Q: What does r²SCAN give for Cl diffusion along the Σ3 (112)[1-10] symmetric tilt grain boundary in bcc W (remark: this method missed its lab check; metastable, as the host can rebuild around the defect)?
A: The energy of the Cl interstitial or interstitialcy above the most stable state of Cl there is 1.92 eV.